DFT results

## HfZr3O8 in I-42m, +0.8% biaxial strain in the (110) plane
DFT (PBE) results
conduction-band effective mass: 0.87 m₀